First-principles data

DFT-HSE06 run on tetragonal ordered Sc0.25Al0.75N (space group I-42m, tetragonal) finished: net spin moment = 0.0 μB per atom
linear response in r²SCAN run on Hf3ZrN4 (space group Pm-3m) finished: EPC constant λ calculated with r2SCAN = 0.91
DFT-r2SCAN run on Aurivillius-phase barium bismuth tantalate (space group I4/mmm, tetragonal) finished: optical dielectric constant calculated with r2SCAN = 5.57
DFT-r2SCAN run on monoclinic dysprosium oxysulfate (Dy2O2(SO4)) (space group C2/c, monoclinic) finished: V/N = 12 Å³/atom
DFT-HSE06 run on NiTeO4 (space group P21/c) (remark: with a line 91% as strong at 686 cm⁻¹) finished: HSE06 frequency of the strongest IR mode = 666 cm-1
DFT-r2SCAN run on orthorhombic CdGaON (space group Pmc21, orthorhombic) finished: net spin moment = 0.0 μB per atom
DD-RSH-CAM with spin-orbit coupling run on Si3As4 (space group P-43m) finished: theoretical energy band gap = 0.7 eV
DFT-HSE06 run on tetragonal RaMn2P2 (space group I4/mmm, tetragonal) finished: theoretical Eg (direct) = 1.32 eV
DFT-PBEsol run on Nd2Rh3Al9 (space group Cmcm), (100) surface finished: work function φ = 3.9 eV
DFT-HSE06 run on tetragonal SrZnAsF (space group P4/nmm, tetragonal) finished: net spin moment = 0.0 μB per atom
DFT-r2SCAN run on BaMg4Ag (space group Pmma) finished: photon-energy span of the hyperbolic band = 0.00 eV, CIELAB chroma C*ab = 0.0, L* colour parameter = 86, CIELAB a* = 0.00, b* = 0.0, smallest eigenvalue of the plasma frequency tensor = 2.46 eV
DFT-r2SCAN run on Ca4OF6 (space group P42/nmc), (101) surface finished: specific surface energy = 0.7 J m⁻²
DD-r²SCANH with spin-orbit coupling run on zinc(II) oxide (ZnO) finished: theoretical energy band gap = 3.3 eV; vs experiment: band gap = 3.37 eV (300 K)
Ziman's formula (on r²SCAN's electron-phonon coupling, with PBEsol's spin-orbit correction) run on tetragonal PbSc4Se3 (space group I4/mmm, tetragonal) finished: d ln ρe-ph/dT at T = 300 K (r2SCAN, SOC-corrected where applicable) = 0.356 % per K
MS2 run on tetragonal Y2Cu2Sn (space group P4/mbm, tetragonal) finished: V/N = 21 Å³/atom
anisotropic Eliashberg theory in r²SCAN run on orthorhombic Sc3Ge2S (space group Immm, orthorhombic) finished: Tc (anisotropic Eliashberg, r2SCAN, any SOC correction included) = 0.0 K